Calculated properties

Compound & Space group & System & Theory & Remark & ²⁹Si HFC A_xx (principal value of smallest magnitude) [MHz] & Median-magnitude eigenvalue of A(²⁹Si) [MHz] & Largest-magnitude principal value of the ²⁹Si hyperfine tensor [MHz] \\
\hline
4H-SiC & No. 186 & molybdenum at an interstitial site, 4H polytype, charge +1, spin 1/2, about C3v symmetry, nucleus: Si with 4 C at 1.83 to 1.88 Å, 3.99 Å from the atom with the most spin, mean of 3 alike & HSE06 & the isotropic part lacks core polarization & 3.63 & 4.18 & 4.72 \\